* Cr(111)/w-Al$_{0.75}$Sc$_{0.25}$N(0001)/Cr(111) capacitor in short circuit, 8 cation planes thick, ordered alloy with zigzag chains of the rarer cation, bcc Cr strained to fit the film, abrupt single-domain model, at the interface that the polarization points away from: r²SCAN+rVV10 (remark: not checked against measurements; the electrode is strained by up to 7.1%; an electrode reconstructed) area-normalised count of contacts from film scandium to electrode chromium 11.1 per nm², length of the shortest contact between scandium in the film and chromium in the electrode 2.73 Å, mean separation of film Sc and electrode Cr atoms in contact across the interface 3.25 Å